DFT results

Task: estimate the r2SCAN result for ordered Ba₀.₈₇₅Ca₀.₁₂₅O₂ (space group I4̄2m, tetragonal).
Answer: computed E_gap 3.00 eV

Q: What does G0W0 with spin-orbit coupling give for PtSiS (space group Pca2₁, orthorhombic)?
A: The computed E_gap is 1.84 eV.

Q: What does HSE06+D3 give for CdAlSbSe (space group R3m)?
A: The computed E_gap is 1.36 eV.

Q: What does r2SCAN+rVV10 give for AgCuReCl6 (space group R-3)?
A: The computed E_gap is 1.09 eV.

Task: estimate the HSEsol result for Cs₂PdTe₂ (space group C2/m, monoclinic).
Answer: computed E_gap 1.27 eV

Task: estimate the HSE06 result for CsRb₃MgI₆ (space group R3̄c, rhombohedral).
Answer: computed E_gap 4.38 eV

Q: What does r2SCANh give for AuInO₂ (space group R3̄m, rhombohedral)?
A: The computed E_gap is 1.00 eV.

Task: estimate the HSE06 result for Ba₆Ti₄O₁₃(O₂) (space group P4/nmm, tetragonal).
Answer: computed E_gap 3.15 eV